| Formula | Case | Method | Remark | Chromium–silicon separation (3 closest Si atoms neighbouring Cr or its initial position) [angstrom] | Cr–Si stretching force constant for the 3 nearest Si atoms among the neighbors of Cr and of its initial site [eV/Å²] | Closest Cr···C contact distance among C atoms adjacent to Cr or to its site before relaxation [angstrom] | Cr–C stretching force constant for the nearest C among the neighbors of Cr and of its initial site [eV/Å²] | Distance r(Cr–C) for the 2nd to 3rd nearest of the C atoms adjacent to Cr or to its site before relaxation [angstrom] | Longitudinal force constant between Cr and each of the 2nd to 3rd nearest C atoms neighboring it or its starting site [eV/Å²] |
|---|---|---|---|---|---|---|---|---|---|
| 4H-SiC | chromium substituting for carbon (CrC), 4H polytype, quasi-cubic (k) C site, neutral, 2 unpaired electrons, Cr relaxed off the site, like an interstitial beside a vacancy | PBEsol | from a small supercell, whose images affect the defect strongly | 2.15 | 14.6 | 2.22 | 5.0 | 2.25 | 3.8 |